Simulation summary

BEEF-vdW gives a neutral In vacancy defect in rhombohedral CuInHf2O6 (space group R3, No. 146) (40 atoms per supercell) (remark: doubtful: a missing or small moment may come from starting with too little spin, or none) a net spin magnetisation per cell of 0.001 Bohr magnetons and a largest single-site spin moment (m_max) of 0.002 Bohr magnetons.
LDA predicts that the neutral K self-interstitial in monoclinic CsKO (space group C2/m, No. 12) (36 atoms per supercell) (remark: doubtful) has a net spin magnetisation per cell of 0.001 Bohr magnetons and a largest single-site spin moment (m_max) of 0.000 Bohr magnetons.
r2SCAN+rVV10 predicts that neutral Mg on the In site (site 1 of 2) in monoclinic Mg3In2SnO8 (space group Cm, No. 8) (28 atoms per supercell) has a net spin magnetisation per cell of 1 Bohr magnetons and a largest single-site spin moment (m_max) of 0.230 Bohr magnetons.
HSE06+D3(BJ) predicts that a Be-for-Ga substitution in β-GaSe (1-in-16 replacement) (remark: doubtful) has a net spin magnetisation per cell of 0.500 Bohr magnetons and a largest single-site spin moment (m_max) of 0.080 Bohr magnetons.
LDA gives N substituting for O in ReOCl4 (space group I4) (1 in 5) (remark: doubtful: the moment doesn't fit the electron count, so bands are partly filled on this k-mesh) a net spin magnetisation per cell of 3.769 Bohr magnetons and a largest single-site spin moment (m_max) of 0.574 Bohr magnetons.
PBEsol predicts that a neutral Li interstitial in RbMgBO3 (space group P213) (24-atom cell) has a net spin magnetisation per cell of 0.926 Bohr magnetons and a largest single-site spin moment (m_max) of 0.058 Bohr magnetons.
vdW-DF2 gives a neutral Ga vacancy defect (site 4 of 4) in monoclinic InGa4Al3N8 (space group Pm, No. 6) (64 atoms per supercell) a net spin magnetisation per cell of 3 Bohr magnetons and a largest single-site spin moment (m_max) of 0.657 Bohr magnetons.
r2SCAN+D3(BJ)-ATM gives a neutral H interstitial defect in triclinic CaCuW2O8 (space group P-1, No. 2) (36 atoms per supercell) a net spin magnetisation per cell of 2 Bohr magnetons and a largest single-site spin moment (m_max) of 0.598 Bohr magnetons.